A substitutional Co impurity at the Zr site in monoclinic O$_{2}$Zr [P2$_{1}$/c] (charge -2, spin 3/2, about C1 symmetry, nucleus: Zr with 7 O at 1.97 to 2.34 Å, 3.85 Å from the atom with the most spin) was studied in DD-PBE0 on HSE06 geometries (remark: not checked against measurements), where its ⁹¹Zr quadrupole coupling constant C$_{Q}$ equals -23.0 MHz.
Within PBEsol ΔSCF on r2SCAN geometries, a substitutional Al impurity at the Si site adjacent to a substitutional P impurity at the Si site in tetragonal O$_{4}$SiZr [I4$_{1}$/amd] (charge 0, atom: P with 4 O at 1.54 Å, part of the defect) (remark: such values missed their lab check, which had only other elements) is found to have a ΔE$_{B}$(P 2p) relative to P_Si (q = +1) of -0.26 eV.
Within PBEsol, the band of the antisymmetric Si-H stretch of SiH3 bonded to Si (mixed with the antisymmetric Si-H stretch of SiH3 bonded to C; one mode per cell) at the reacting site after the step Si2H6(g) → SiH3* + SiH3* (at the two atoms of one dimer (bare Si and bare C)) on (2×1) Si(001) with H termination everywhere else (2.4 nm² cell) (remark: not checked against measurements; the product may have lower forms) is found to have a surface-normal component of the infrared intensity per cell of 0.0 km/mol.
A C atom (in C6H18N3Zr; bonded to 3 H and N; one of 6 alike) of the adsorbed product of the step O-H* + Zr(NMe2)4 → O-Zr(NMe2)3* + HNMe2 on hydroxylated hexagonal (wurtzite) ZnO(10-10) with terminal OH at 3.0, bridging OH at 3.0 and H$_{2}$O at 3.0 per nm² (coverage 0.75 per nm²) was studied in r2SCAN+rVV10 (remark: the product may have lower forms), where its d$_{min}$(C–H) equals 1.09 Å, its longest C–H bond equals 1.10 Å, its length of the C–N bond equals 1.45 Å and its vertical distance above the highest heavy atom of the adsorbate-free surface equals 2.3 Å.